[HSE06 on r²SCAN geometries] aluminum arsenide (AlAs) (F4̄3m), Cu_i at the Al core of the perfect 60° dislocation, Burgers vector 1/2⟨110⟩, line along ⟨110⟩, glide plane (111), core structure: glide set, with a 5/7 ring and a single period, one defect per 16.1 Å of line (remark: the same calculation in r2SCAN missed its lab check in Si; includes the potential of a charged line, which depends on the cell): binding energy to the dislocation (positive = attractive) at a Fermi level 0.43 eV above the VBM = 0.17 eV, binding energy to the dislocation (positive = attractive) at a Fermi level 1.48 eV above the VBM = 1.24 eV